Calculated properties

With harmonic transition-state theory on rev-vdW-DF2, we obtain for dissociation of adsorbed cyclo[CH<sub>2</sub>CH<sub>2</sub>CH<sub>2</sub>CH<sub>2</sub>CH<sub>2</sub>CH<sub>2</sub>] into cyclo[CH<sub>2</sub>CH<sub>2</sub>CH<sub>2</sub>CH<sub>2</sub>CH<sub>2</sub>CH]* and H* on Rh(111) (remark: this method missed its lab check on barriers) a log10(k<sub>1</sub>/s⁻¹), forward step, T = 200 °C of 7.1, a log10(k<sub>1</sub>/s⁻¹), forward step, T = 300 °C of 8.1, a log10(k<sub>1</sub>/s⁻¹), forward step, T = 400 °C of 8.8, a log10 of the reverse reaction rate per site in s⁻¹ at unit coverages and 300 °C of 8.0 and a reactive sticking coefficient at 300 °C (log10) of -0.8. Calculations on an isolated system of one neutral hydrogen atom and one neutral argon atom (lowest-lying state found, measured from the free-atom dissociation limit) with scalar-relativistic LDA (remark: not checked against measurements) yield a pair potential V(r) at r = 0.6 Å of 39.55 eV, a pair potential V(r) at r = 0.7 Å of 23.37 eV, a pair potential V(r) at r = 0.8 Å of 14.35 eV, a pair potential V(r) at r = 0.9 Å of 9.219 eV, a pair potential V(r) at r = 1 Å of 6.194 eV and a pair potential V(r) at r = 1.1 Å of 4.330 eV. With optB88-vdW//rev-vdW-DF2, we obtain for V<sub>6</sub>O<sub>13</sub> [C2/m] (remark: not checked against measurements; its phonons are doubtful; open d shells are described poorly without a U) a harmonic formation enthalpy at 298 K relative to solid V and gaseous O<sub>2</sub> at 1 bar of -2.570 eV per atom. Calculations on a germanium–vacancy defect pair (Ge<sub>Si</sub>–V<sub>N</sub>) in β-Si<sub>3</sub>N<sub>4</sub> (charge 0, spin 1/2, on the N site with 3 Si at a mean 1.73 Å, about Cs symmetry, nucleus: Si with 3 N at 1.72 to 1.74 Å, with the most spin) with DFT-HSE06 yield a Voronoi atomic spin population ρ of 0.309 electrons, a net s-electron spin within the atom's projector augmented-wave sphere of 0.059 electrons, a site-projected net spin of p character (PAW sphere) of 0.101 electrons and a d-orbital spin population in the atom's PAW sphere of 0.012 electrons. With ωB97M-V without VV10//ωB97X-D3(BJ), we obtain for gaseous IrHCl (name: chlorohydridoiridium) a net dipole moment of 3.16 D. Calculations on antipolar orthorhombic (Pbca) HfO2 with Gd on 3.12% of the cation sites, Sc on 3.12% of the cation sites and compensating vacancies on 1.56% of the O sites (stress-free, one quasi-random Hf30GdScO63 cell) with HSE06 on r2SCAN+rVV10 geometries (remark: not checked against measurements; 4f levels left out) yield a theoretical band gap (counting any defect levels) of 5.50 eV. Calculations on an O atom (bonded to 3 Ga; 3.79 Å from the defect) at interstitial H (charge +1; as a hydroxyl; nearest metals Ga at 2.4 Å, Ga at 2.5 Å, In at 2.5 Å, Ga at 2.8 Å and Ga at 2.9 Å) in amorphous InGaO_x (In/Ga = 1/5) with HSE06 on r2SCAN geometries (remark: such values missed their lab check; a learned potential made the glass) yield an oxygen-17 quadrupolar coupling C_Q of 6.33 MHz. Calculations on a molybdenum interstitial defect in Si (charge +1, spin 1/2, about C3v symmetry, nucleus: Si with 4 Si at 2.34 to 2.46 Å and 1 Mo at 2.44 Å, 2.44 Å from the atom with the most spin, mean of 3 alike) with DFT-HSE06 (remark: sensitive to the k-mesh; the isotropic part lacks core polarization) yield a weakest principal silicon-29 hyperfine coupling of 7.18 MHz, a ²⁹Si principal hyperfine coupling constant (intermediate in magnitude) of 11.8 MHz and a silicon-29 hyperfine interaction along the principal axis of strongest coupling of 11.8 MHz. Calculations on the gas-phase dissociative electron attachment e⁻ + RhCp(CNMe) → Rh(CNMe) + Cp⁻ (CNMe: methyl isocyanide) with B2GP-PLYP-D3(BJ)//ωB97X-D3(BJ) (remark: not checked against measurements; a ground state's spin is unsure) yield a 0 K thermochemical limit for the reaction of 1.11 eV. Calculations on the displacement of 2 H<sub>2</sub>O from [Pb(H<sub>2</sub>O)<sub>6</sub>]²⁺(aq) by C<sub>2</sub>H<sub>7</sub>NO(aq) to form [Pb(C<sub>2</sub>H<sub>7</sub>NO)(H<sub>2</sub>O)<sub>4</sub>]²⁺(aq) (ligand, in any protonation state: ethanolamine) with PBE0-D3(BJ)/SMD//B3LYP-D4 with no outer waters (remark: the same calculation in ωB97M-V/SMD missed its lab check; the method's mean absolute error on like measurements is 8.8 log units) yield a log K for binding at 25 °C of 6.2. Calculations on a Ga atom (bonded to 5 O at 1.88 to 1.99 Å) in amorphous InGaZnO4 (defect-free, quenched sample 2) with LAK on r2SCAN geometries (remark: such values missed their lab check; a learned potential made the glass) yield a ⁷¹Ga quadrupolar coupling constant C_Q of 28.4 MHz. Calculations on Mo substituted at the Ta position in non-crystalline TaB<sub>2</sub> (averaged over the different sites) with DFT-r2SCAN (remark: not checked against measurements; a learned potential made the glass; sites were chosen for an easy hop of the host's atom) yield a binding energy of the solute–V_Ta pair at neighbouring sites (positive = bound) of -0.05 eV, a migration barrier into a neighboring Ta vacancy of 1.60 eV and an excess activation energy of vacancy-mediated hopping over Ta's own (hop barrier difference less vacancy binding) of -0.24 eV.